Compound  Space group  Case  Method  Result
IrPd2Te6  P-31m  neutral Te vacancy, 27-atom cell  r2SCAN+SOC  DOS near E$_F$ (about ±0.4 eV) 0.424 states/eV per atom
AlIr$_2$W  P4/mmm, #123  -  MS-PBEl  volume per atom 14 Å³/atom